Computed values

TASK gives Ir4BiSb3Se4 (R3) a theoretical energy band gap of 1.26 eV.
r2SCAN predicts that a neutral Hf vacancy (VHf) in CoHfF6 (R-3, rhombohedral) (32-atom cell) (remark: doubtful: the cell isn't fully relaxed) has a theoretical maximum bandgap in the neighbourhood of the Fermi energy of 1.392 eV and a theoretical highest occupied to lowest unoccupied eigenvalue gap of 0.000 eV.
vdW-DF-C09 predicts that Au replacing Ni (AuNi) in Ni3In (P6_3/mmc, hexagonal) (1 in 18) (remark: doubtful: it includes the strain energy of another functional's geometry) has a ΔE_sub of 0.19 eV.
LDA predicts that a (11-20)-oriented surface of Ca3SeC3 (P-6m2, hexagonal) (4.0 Å film) (remark: doubtful: it includes the strain energy of another functional's geometry) has a surface energy of 0.74 J/m2.
rVV10 predicts that a (111)-oriented surface of Ba2OsH6 (Fm-3m, cubic) (18.4 Å film) has an EA of 1.29 eV.
PBEsol gives Au replacing Cu (AuCu) (next to 2 Al, 6 Cu, 2 Nb and 2 Ta) in TaNbCu3Al3 (P4mm, tetragonal) (1 in 12) a ΔE_sub of -0.18 eV.
LDA gives a neutral F vacancy (VF) (site 1 of 6) in a sheet of CaSb2F12 (30-atom cell) (remark: doubtful) a theoretical maximum bandgap in the neighbourhood of the Fermi energy of 2.050 eV.
HSE06 gives neutral Pd on the Mo site (PdMo) (next to 1 Mo and 11 Pd) in Mo3Pd13 (Amm2, orthorhombic) (32-atom cell) a D(E) averaged from about 0.4 eV below to about 0.4 eV above EF of 0.615 states/eV per atom.
HISS+SOC gives Nb4N5 (I4/m, tetragonal) a theoretical energy band gap of 0.00 eV.
HSEsol predicts that a (100)-oriented surface of BaCaCdPAs (Cmc2_1, orthorhombic) (8.7 Å film) has a theoretical energy band gap of 1.30 eV.
PET-OMat-S (machine-learned potential) gives a (100)-oriented surface of LaIr2GaGe (P4/nmm, tetragonal) (6.3 Å film) a surface energy of 1.26 J/m2.
PBEsol predicts that Ge substituting for Al in Ta2AuAl (P4/mmm) (1 in 8) has a ΔE_sub of 0.31 eV.
r2SCAN predicts that a (100)-oriented surface of Pd8SbTe2 (C2/m, monoclinic) (14.2 Å film) has an average nearest-neighbor distance of 2.678 Å, a film thickness measured between the outermost atomic centers of 13.02 Å and a minimum atomic pair distance r_min of 2.595 Å.
r2SCAN+rVV10 gives Sn substituting for Ta in Ba3CoTa2O9 (P-3m1) (1 in 4) a net magnetic moment of the simulation cell (spin only) of 7 μB and a maximum atom-resolved spin moment of 2.929 μB.
PBEsol predicts that Mn replacing Fe (MnFe) in Nb2FeRh9 (P4/mmm, tetragonal) (1 in 4) has a D(E) averaged from about 0.4 eV below to about 0.4 eV above EF of 0.798 states/eV per atom, a spin polarization near EF of 12.23 %, a net magnetic moment of the simulation cell (spin only) of 13.39 μB and a maximum atom-resolved spin moment of 3.207 μB.
PET-MAD-S 1.6 (machine-learned potential) predicts that In4P3As (P3m1, trigonal) has an atomic volume of 26.4 Å3/atom.
HSE06 predicts that a (10-10)-oriented surface of TaMoAs2 (P-3m1, trigonal) (11.5 Å film) has a workfunction of 4.65 eV.
PBEsol predicts that a slab model of the (010) surface of RbCo3O6 (about 13 Å thick (on the ordered crystal's own axes), with Ir for the outermost Co) has an average nearest-neighbor distance of 1.957 Å, a thickness d from the bottommost to the topmost atom of 11.29 Å and a substituent–host nearest-neighbor distance in the film of 1.888 Å.
r2SCAN+D3(BJ) predicts that Sn replacing Nb (SnNb) in Mg2ScNbO6 (R3, rhombohedral) (1 in 4) has a ΔE_sub of 6.32 eV.
BLYP gives a (11-20) film of CuO2Br (about 9 Å thick (on the ordered crystal's own axes)) a D(E) averaged from about 0.2 eV below to about 0.2 eV above EF of 0.749 states/eV per atom and a maximum atom-resolved spin moment of 0.006 μB.
r2SCAN+D3(BJ) gives Y7AuO12 (P1, triclinic) (middle pair) a theoretical maximum bandgap in the neighbourhood of the Fermi energy of 2.200 eV and a theoretical highest occupied to lowest unoccupied eigenvalue gap of 2.200 eV.
MS-B86bl gives Os replacing Fe (OsFe) in FeCo4Ga3 (P4/mmm, tetragonal) (1 in 4) a D(E) averaged from about 0.4 eV below to about 0.4 eV above EF of 0.449 states/eV per atom, a spin polarization near EF of 15.54 % and a maximum atom-resolved spin moment of 2.997 μB.
HSE06 gives KNa2AsI6 (R3, rhombohedral) a theoretical maximum bandgap in the neighbourhood of the Fermi energy of 3.378 eV and a theoretical highest occupied to lowest unoccupied eigenvalue gap of 3.378 eV.
MACE-MPA-0 (machine-learned potential) predicts that vanadium replacing Cr (6-fold site) in eta-Nb3Cr3C (1 in 12) has a ΔE_sub of 0.02 eV.